Calculated properties

According to r²SCAN+rVV10, NiSi2(110) (Fm-3m) deposited on Ru(10-11) (P63/mmc), fit 3 has an ideal work of separation (W_sep) of 4.46 J/m², a smallest cross-interface atomic separation of 2.29 Å and an interfacial contact potential of -0.359 eV.
According to hybrid DFT (HSE06), chromatite (CaCrO4) has a theoretical direct band gap of 3.68 eV.
At the r²SCAN+rVV10 with HSE06 band edges level, Fm-3m PbS(110) on C2/m BaBiO3(010), fit 3 shows a valence band step from BaBiO3 to PbS of 0.539 eV and a conduction band step from BaBiO3 to PbS of 0.394 eV.
At the r²SCAN+rVV10 level, ZrMo2(100) (Fd-3m) deposited on HfB12(100) (Fm-3m) shows an ideal work of separation (W_sep) of 6.00 J/m², a smallest cross-interface atomic separation of 2.26 Å and an interfacial contact potential of -1.09 eV.
At the r²SCAN+rVV10 level, KYS2(0001) (R-3m) deposited on GaAs(111)B (F-43m), fit 2 shows an ideal work of separation (W_sep) of 0.699 J/m², a smallest cross-interface atomic separation of 2.36 Å and an interfacial dipole of -3.88 eV.
According to r²SCAN+rVV10, In(110) (I4/mmm) deposited on Pd2Ge(10-11) (P-62m) has an ideal work of separation (W_sep) of 2.23 J/m², a smallest cross-interface atomic separation of 2.69 Å and an interfacial contact potential of -0.431 eV.
According to r²SCAN+rVV10 with HSE06 band edges, GeSe(100) (Pnma) on top of Ba4Ta2O9(0001) (P63/m) has a valence band step from Ba4Ta2O9 to GeSe of -0.163 eV and a conduction band step from Ba4Ta2O9 to GeSe of -4.43 eV.
At the r²SCAN+rVV10 level, PbTe(110) (Fm-3m) deposited on MgWO4(010) (P2/c), fit 2 shows an ideal work of separation (W_sep) of 0.339 J/m², a smallest cross-interface atomic separation of 2.91 Å and an interfacial dipole of -0.0119 eV.
According to r²SCAN+rVV10 with HSE06 band edges, Ag(111) (Fm-3m) on a GeSe(100) (Pnma) substrate (remark: this method failed a lab check: a barrier's change between two metals on one substrate) has a Schottky barrier height for electrons of 0.652 eV and a Schottky barrier height for holes of 0.680 eV.
At the DFT (r2SCAN) level, a-ZrO2 with a HfW overlayer (remark: a learned potential made the glass) shows an electrode work function (WF) after interface cleavage of 3.56 eV and a work per unit area to separate the interface without relaxation of 4.08 J/m².
At the r²SCAN+rVV10 with HSE06 band edges level, RbErO2(10-14) (R-3m) on top of CsPbBr3(010) (Pnma) (remark: 4f levels left out) shows a valence band step from CsPbBr3 to RbErO2 of -0.902 eV and a conduction band step from CsPbBr3 to RbErO2 of 2.52 eV.
At the r²SCAN+rVV10 level, MoN(11-20) (P63mc) deposited on BaMoO3(111) (Pm-3m), fit 2 shows an ideal work of separation (W_sep) of 3.84 J/m², a smallest cross-interface atomic separation of 2.04 Å and an interfacial contact potential of 0.0955 eV.